- Si [#194], substitutional O on the Si site at the I3 (T2) (0001) stacking fault, defect charge of 0: r²SCAN (VASP) defect relaxation volume away from the fault, in the bulk-like region -11.5 Å^3
- bare RuAl(110) surface, ordered monolayer of C6H6O (R-OH → RO* + ½ H2, R = phenyl): rev-vdW-DF2 (remark: this kind of calculation missed its lab check; r2SCAN+rVV10's magnetism here may be an artefact; at one density or more, a ring has leant over, and binds through its carbons) grafting density that minimizes the energy per molecule (candidates 3.19 and 3.99) 3.19 molecules/nm²
- amorphous SiO2 with 4.1 OH/nm², band of the symmetric C-H stretch of CH2 bonded to C and N (2 modes per cell) at the reacting site after the step O-H* + SiMe3(NEt2) → O-SiMe2(NEt2)* + CH4, cell area 1.5 nm²: r²SCAN+rVV10 (remark: such values missed their lab check in r2SCAN+rVV10; one small patch, and a learned potential made the glass; the product may have lower forms) lower end of the band's harmonic frequency range 2997 cm-1, highest harmonic normal-mode frequency within the band 3002 cm-1
- aqueous cleavage of the Sn-O bond of Sn(OH)3-OSn(OH)2CH3 (a cluster model of a tin-oxo resist) by H2O2 (keeping its O-O bond), 3 additional explicit water molecules, 1 M etchant, pathway in which the metal first binds the incoming group: ωB97M-V/SMD//B3LYP-D4 (remark: this method missed its lab check; includes the metal's uptake of water; the metal may hold too few waters; forms with a further bridge, which can be much lower, were left out) free energy of the pre-reaction complex with respect to the isolated reactants at 25 °C -52.5 kJ mol⁻¹, free energy of the Sn–O bond-forming transition state TS1 relative to the isolated reactants at 25 °C -25.1 kJ mol⁻¹, Gibbs free energy at 25 °C of intermediate Int1 (after the metal binds a new ligand other than water, before bond cleavage) referenced to the infinitely separated reactants -46.8 kJ mol⁻¹, G_rel of intermediate 2 after coordination of a new non-water ligand to the metal and before bond cleavage (25 °C, reference: separated reactants) -46.3 kJ mol⁻¹, relative Gibbs energy of TS3 (Sn-O scission, 25 °C, separated reactants = 0) -6.1 kJ mol⁻¹, ΔGPC relative to isolated reactants (T = 25 °C) -33.3 kJ mol⁻¹